1. FePd4Co4 in C2/m: PBEsol+DMFT calculated bandgap 0.00 eV
2. NOIF$_{4}$ in #108, at a pressure of 1 GPa: r²SCAN+D3(BJ) electron effective mass m* 2.55 m_0
3. Zr$_{2}$TiZn$_{3}$ in #123: SevenNet-l3i5 (machine-learned potential) (remark: doubtful: it relaxed to a cell whose proportions differ from the given one's by over 8%) formation energy per atom -0.25 eV/atom
4. SiAs$_{2}$O$_{7}$ in #176: HSE06+BSE binding energy of the lowest Q = 0 exciton 0.903 eV, energy of the lowest optically active exciton 4.643 eV, index of refraction at 589 nm (excitons included) 1.792
5. MoPt$_{2}$Co in #63: MN15-L net spin moment 0.42 μB/atom
6. TlNbOBr$_{4}$ in #5, (010) in-plane biaxial strain of +1.6%: LDA calculated bandgap 1.03 eV
7. SrMgNi$_{4}$Sn$_{2}$ in #166: GGA-PBEsol calculated bandgap 0.00 eV
8. Ti$_{2}$GeN in #194: MACE-MPA-0 (machine-learned potential) volume per atom 12.8 Å³ per atom
9. CoFe in #67, applied [010]–[100] shear of +1.12%: GGA-PBEsol calculated bandgap 0.00 eV [measured: unstrained CoFe (phase not stated): band gap 0 eV (metallic, no gap)]
10. In$_{2}$Ga$_{5}$PBi$_{6}$ in #160: PET-OMAD-S (machine-learned potential) elastic stiffness constant C$_{44}$ 15.48 GPa, Voigt-Reuss-Hill Poisson ratio ν$_{VRH}$ 0.327, longitudinal sound velocity v$_{l}$ (polycrystalline) 2.961 km s⁻¹, v$_{t}$ (polycrystal) 1.502 km s⁻¹, elastic Debye temperature θ$_{D}$ 158.5 K
11. AlSiO$_{3}$ in #162, (0001) in-plane biaxial strain of +1%: GGA-PBEsol orientationally averaged effective hole mass (harmonic average) 0.817 m_0, energy relative to the unstrained structure 2.516 meV/atom, avg. in-plane stress (+ = tension) 3.967 GPa
12. Rh$_{3}$AgCu$_{2}$Al$_{2}$ in #47: r²SCAN+SOC volume per atom 13.4 Å³ per atom
13. C$_{24}$H$_{20}$ClNO$_{2}$Te$_{2}$ in #2: rVV10 (remark: without LO-TO splitting) ω$_{max}$(Γ) 3130 cm-1
14. HgZnSSe in #160: PET-MAD-S 1.6 (machine-learned potential) B$_{0}$ 57 GPa
15. Ba$_{2}$AlGaSn$_{2}$H$_{2}$ in #156, +2.25% uniaxial deformation along [0001], cell otherwise fixed: GLLB-SC orientationally averaged effective hole mass (harmonic average) 0.097 m_0
16. Fe6C3N2 in R-3m, at 4 GPa: r²SCAN calculated bandgap 0.00 eV
17. Cr$_{2}$Ru$_{3}$Rh$_{3}$Cd$_{4}$ in #47: MACE-MPA-0 (machine-learned potential) volume per atom 15.7 Å³ per atom
18. PbZnTe2 in R-3m, at 0.5 GPa: r²SCAN volume per atom 28.5 Å³ per atom
19. TaSnS$_{2}$Se$_{2}$ in #164: HSE06 density of states within about 0.2 eV of the Fermi energy 0.316 states/eV per atom
20. Sr$_{2}$RuPt$_{3}$Si$_{4}$ in #115: r²SCAN+rVV10 density of states within about 0.2 eV of the Fermi energy 0.366 states/eV per atom
21. C$_{6}$H$_{6}$Ga$_{2}$F$_{2}$O$_{4}$ in #2: r²SCAN+D3(BJ) formation energy per atom -0.85 eV/atom
22. SbGaO2Se in P4mm, -1.5% biaxial strain in the (001) plane: r²SCAN onset of the high-absorption region (α ≥ 10/μm) 2.414 eV, reflectance R at λ = 589 nm 30.22 %, index of refraction at 589 nm 3.441, 589 nm extinction coefficient 0.039, index of refraction at 193 nm 1.836, 193 nm extinction coefficient 1.891
23. BaSr2RhO5 in Immm: OFR2 (remark: doubtful: it includes the strain energy of another functional's geometry) formation energy per atom -2.29 eV/atom
24. AgAlSe$_{2}$ in #38: r²SCAN+D4 reflectance R at λ = 589 nm 22.06 %, index of refraction at 589 nm 2.746, 589 nm extinction coefficient 0.246, index of refraction at 193 nm 2.216, 193 nm extinction coefficient 1.916 [measured: AgAlSe2 (chalcopyrite, I-42d): refractive index 2.47]
25. Co2NiIn3 in I4/mmm, I4/mmm order with 56% unlike pairs: r²SCAN net spin moment 0.36 μB/atom
26. Mg$_{2}$NiPdO$_{6}$ in #146: HSE06 unit-cell parameter a 4.993 Å, unit-cell parameter c 13.64 Å, crystallographic density D$_{x}$ 5.241 g cm⁻³, mean nearest-neighbor separation 1.903 Å
27. NiAu$_{2}$CuSn$_{4}$ in #12: PBEsol+DMFT calculated bandgap 0.00 eV
28. Mn$_{2}$CoGe in #216: LDA density of states within about 0.2 eV of the Fermi energy 0.874 states/eV per atom, mean magnitude of the group velocity on the Fermi surface 1.267 10⁵ m/s, spin polarization near E$_{F}$ 89.23 %, maximum local spin moment 2.420 μB
29. Ta$_{5}$CoSi$_{2}$ in #115: HSE06 B$_{0}$ 213 GPa
30. MgB$_{12}$, 2D sheet: r²SCAN mean nearest-neighbor separation 1.740 Å, vertical height h between the lowest and highest atoms 3.599 Å, unit-cell parameter a 5.082 Å, average of the 3 shortest interatomic distances from the B site 1.694 Å
31. Pb$_{2}$ScBiO$_{6}$ in #148, [0001] axis strained uniaxially by +1.5%: HSE06 unit-cell parameter a 5.836 Å, unit-cell parameter c 14.47 Å, crystallographic density D$_{x}$ 8.924 g cm⁻³, mean nearest-neighbor separation 2.189 Å, shortest Sc nearest-neighbour distance 2.115 Å, longest Sc bond length in the first coordination shell 2.115 Å
32. FePd$_{8}$ in #139: r²SCAN density of states within about 0.2 eV of the Fermi energy 0.790 states/eV per atom, spin polarization near E$_{F}$ -49.83 %, maximum local spin moment 3.546 μB